Formula & System & Functional & Remark & Vertical defect-to-conduction-band transition energy, initial charge +1 [eV] & Photon energy of vertical emission on hole capture at charge +1, if radiative [eV] \\
\hline
Si & native silicon interstitial, net spin 0 μB at charge +2 and 1 μB at charge +1 & HSE06 & one charge is never the lowest (negative U); such energies were too low in their lab check & 0.80 & 0.33 \\